First-principles data

1. orthorhombic palladium silicide Pd4Si (Fdd2, #43), point defect Ga(Si), substitution level 1/6: PBEsol lattice parameter a 9.388 Å, cell length b 11.48 Å, c 5.445 Å, average nearest-neighbor distance at the 8-coordinate dopant site 2.583 Å, atomic volume change ΔΩ/Ω0 -1.165 %
2. orthorhombic intermetallic Sc6Zn5Sn (Cmmm, #65): r2SCAN formation enthalpy -0.47 eV atom⁻¹
3. tetragonal Ag2MgGeTe4 (I-42m, #121): HISS (remark: doubtful) calculated width of the largest electronic gap close to EF 1.076 eV
4. rhombohedral intermetallic Mg4Ag3Sn(11-20) slab (R-3m, #166), 11.8 Å thick layer: r2SCAN+D3(BJ)-ATM+SOC (remark: doubtful: it includes the strain energy of another functional's geometry) surface energy σ 0.89 J/m²
5. orthorhombic intermetallic Au2Ag(100) slab (Cmcm, #63), 6.1 Å thick layer: r2SCAN vacuum work function 4.77 eV
6. monoclinic intermetallic Ag8Al3(100) slab (C2/m, #12), 8.8 Å thick layer: r2SCAN+D3(BJ)-ATM+SOC vacuum work function 4.17 eV
7. PtPdCu6 (P4/mmm), Zn substituting for Pd, 1 in 4: r2SCAN+rVV10 average DOS within approximately ±0.4 eV of the Fermi level 0.326 states/eV per atom
8. hexagonal intermetallic Ir3Co (P-6m2, #187): r2SCAN average DOS within approximately ±0.4 eV of the Fermi level 0.969 states/eV per atom, degree of spin polarisation around EF 1.93 %, max. atomic spin moment ms 2.099 Bohr magnetons
9. trigonal barium aluminum tin hydride BaAlSnH (P3m1, #156): r2SCAN+rVV10 conduction-band effective mass 0.36 mₑ
10. Pt3NiSe8 (R-3m), Br substituting for Se (next to 3 Pt), 1 in 32: HSE06+D3(BJ) average DOS within approximately ±0.4 eV of the Fermi level 0.180 states/eV per atom
11. monoclinic ordered In0.75Al0.25As (Cm, #8), point defect Ti(Al) (site 2 of 2), substitution level 1/6: PBEsol substitutional energy 0.64 eV
12. monoclinic copper pyroarsenate (C2/c, #15), point defect N(O) (site 1 of 4), substitution level 1/28: PBEsol (remark: not the ground state; doubtful: the moment doesn't fit the electron count, so bands are partly filled on this k-mesh) average DOS within approximately ±0.4 eV of the Fermi level 0.298 states/eV per atom, degree of spin polarisation around EF 2.14 %, total magnetic moment per cell 3.123 Bohr magnetons, max. atomic spin moment ms 0.515 Bohr magnetons
13. tetragonal intermetallic BaPdCuGa2 (P4/nmm, #129): PET-OMat-S (machine-learned potential) (remark: without LO-TO splitting) highest optical phonon frequency at Γ 183 cm-1
14. InGeGaTe3 (P3m1), Zn substituting for Ga, 1 in 4: HSEsol average DOS within approximately ±0.4 eV of the Fermi level 0.307 states/eV per atom
15. orthorhombic cesium palladium sulfide Cs2PdS2(010) slab (Immm, #71), 11.0 Å thick layer: HSE12s calculated band gap 1.67 eV
16. monoclinic ordered W0.2Mo0.8S2 (Cm, #8), 2D slab, 2L: HSE06+D3(BJ) calculated band gap 1.67 eV; vs lab value: W0.2Mo0.8S2 (alloy): optical gap 1.82 eV (band-gap emission energy, mechanically exfoliated monolayer, photoluminescence)